At the LAK on r2SCAN geometries level, an H atom (neighbours Zn at 1.69 Å (which has 3 O), Ga at 1.70 Å (3 O); nearest O at 2.59 and 2.82 Å) at an O vacancy holding one H (charge 0; as H on metal; the missing O was bonded to 2 Ga and 2 Zn; nearest metals Zn at 1.8 Å, Ga at 2.1 Å, Zn at 2.6 Å, Ga at 2.8 Å and Zn at 3.1 Å) in amorphous Ga-Zn oxide (Ga:Zn = 1:1) (remark: a learned potential made the glass; it may ionize in a larger cell; this form is never the stable one in HSE06) shows a local s spin magnetization inside the PAW sphere of 0.002 electrons.
At the PBEsol with a finer k-mesh on r2SCAN+rVV10 geometries level, a shorted capacitor of wurtzite Ga0.67Sc0.33N (0001) between Ta-ended TaC(111) electrodes (8 cation planes thick, ordered alloy with zigzag chains of the rarer cation, rock-salt TaC strained to fit the film, abrupt single-domain model) (remark: the same calculation in HSE06 missed its lab check; a band edge may be pinned at the Fermi level) shows an E$_C$ − E$_F$ at the interface that the polarisation points away from of 1.03 eV, an electron barrier height for polarization directed toward the interface of 0.24 eV, a hole Schottky barrier height with polarization pointing away from the interface of 1.99 eV and a p-type Schottky barrier with polarisation pointing towards the interface of 2.78 eV.
According to RPBE//r2SCAN+rVV10, the etch step (*Ge)2GeI2 → the surface without it + GeI2(g) (GeI2 leaving; once the site has reacted with 1 HI) on Ge(100)-2×1 with the dangling bond of every dimer atom saturated by one H (A$_{cell}$ = 1.28 nm²) (remark: r2SCAN+rVV10 missed its lab check on desorption) has a ΔE$_r$ (final state: separated products) of 0.41 eV and an E$_{des}$ of the gaseous product of -0.28 eV.
According to DFT-r2SCAN, tantalum in place of an ruthenium atom in amorphous Ru$_{70}$Ta$_{30}$ (mean value over the sites sampled) (remark: not checked against measurements; a learned potential made the glass; only 1 site gave a value; sites were chosen for an easy hop of the host's atom) has an attractive interaction energy with a neighbouring Ru vacancy (negative if repulsive) of 0.16 eV and a hopping barrier to a neighbouring vacant Ru site of 0.46 eV.
At the DFT-r2SCAN level, an O atom (bonded to 4 In; 3.23 Å from the defect) at interstitial H (charge -1; as a hydroxyl; nearest metals In at 2.5 Å, In at 2.7 Å, In at 2.8 Å, In at 3.2 Å and In at 3.3 Å) in amorphous InGaZnO_x (In/Ga/Zn molar ratio 4/1/1) (remark: such values missed their lab check; a learned potential made the glass; metals trap two of the electrons, and in HSE06 such forms are almost never as stable as charge +1; includes a lasting rearrangement of the glass) shows a ¹⁷O quadrupole coupling C_Q (eQV_zz/h) of -3.22 MHz and a quadrupolar asymmetry of 0.60.
According to PBEsol on rescaled r2SCAN geometries, the substitutional-interstitial Ni-H pair (Ni on the Cu site) in copper (Cu) (Fm-3m, no. 225) (periodic simulation cell of 108 sites) (remark: not checked against measurements; only an order of magnitude, with no vibrational entropy) has a log10 of the equilibrium association constant K = [XY]/([X][Y]) in dilute solution at 100 °C (pair and free-solute concentrations per host atom) of 3.2 and a log10 of the equilibrium association constant K = [XY]/([X][Y]) in dilute solution at 400 °C (pair and free-solute concentrations per host atom) of 2.2.
At the DFT-HSE06 level, the point defect $\mathrm{Pt_{Ga}}$ in wurtzite gallium mononitride (P6$_3$mc, no. 186) (charge +2, spin 1/2, about Cs symmetry, nucleus: Ga with 4 N at 1.92 to 2.01 Å, 3.21 Å from the atom with the most spin, mean of 4 alike) (remark: the isotropic part lacks core polarization) shows a smallest-magnitude principal value of the ⁶⁹Ga hyperfine tensor of -16.2 MHz, an intermediate-magnitude principal value of the ⁶⁹Ga hyperfine tensor of -17.3 MHz and a largest-magnitude principal value of the ⁶⁹Ga hyperfine tensor of -19.1 MHz.
According to HSE06 + one-dimensional multiphonon theory, Mg on Hf's site next to interstitial H in HfZrO4 (Pc) (net spin 1 μB at charge -2 and 0 μB at charge -3) (remark: one charge is never the lowest (negative U); the pair isn't bound at some charges; one vibration describes it poorly; the host also self-traps holes; other routes probably dominate; such values missed their lab check badly, and real capture can be far faster) has a direct NMP hole capture cross section, 300 K, charge state -3 of 9.3e-17 cm², a direct NMP hole capture cross section, 150 K, charge state -3 of 7.9e-17 cm², a direct NMP hole capture cross section, 450 K, charge state -3 of 1.7e-16 cm², a direct multiphonon rate coefficient for hole capture at T = 300 K into the defect with initial charge q = -3 of 6.8e-10 cm³/s and an E$_a$(σ$_p$) near 300 K, q = -3 before capture of 0.03 eV.